DFT results

Task: estimate the r2SCAN meta-GGA result for hexagonal Zn₄AuNb in P6/mmm.
Answer: quadrupole coupling size (Au) 363 MHz and highest NQR line (Au) 182 MHz

Q: What does r²SCAN with spin–orbit coupling give for rhombohedral Co₈MnSc₃ in R3m?
A: The magnetic anisotropy constant is 0.14 MJ/m³, the magnetic anisotropy energy is 0.015 meV per magnetic atom, the magnetic anisotropy field is 0.33 T, the magnetic hardness parameter is 0.39 and the bound on the energy product is 191 kJ/m³.